First-principles data

According to PBE+D3(BJ), a (11-20)-oriented AuSbTe₂ surface [R3m, No. 160] (4.1 Å film) has an ionisation energy of 4.0 eV. At the GGA-PBEsol level, a (11-20)-oriented GaInPSb surface [P3m1, No. 156] (6.3 Å film) shows an ionisation energy of 5.1 eV. At the GGA-PBE level, the (11-20) surface of Al3PAs2 [P3m1] (4.0 Å film) shows an ionisation energy of 5.9 eV. At the GGA-PBE level, a (110)-oriented CuLiH₂ surface [I-42d, No. 122] (6.0 Å film) shows an ionisation energy of 4.3 eV. At the GGA-PBE level, a (11-20)-oriented hexagonal tungstic oxide surface [P6/mmm, No. 191] (8.6 Å film) shows an ionisation energy of 6.8 eV. According to HSE06@PBE, a (100)-oriented Mg₂HgSeTe₂ surface [Imm2, No. 44] (6.7 Å film) has an ionisation energy of 5.8 eV. In experiments on SiO2 (amorphous), the ionisation energy is 9.4 eV. At the DFT-LDA level, a (0001)-oriented alpha-quartz silicon dioxide surface (7.3 Å film) shows an ionisation energy of 8.4 eV. At the DFT-LDA level, a (010)-oriented Al₃PAsSb surface [Cm, No. 8] (4.1 Å film) shows an ionisation energy of 5.7 eV.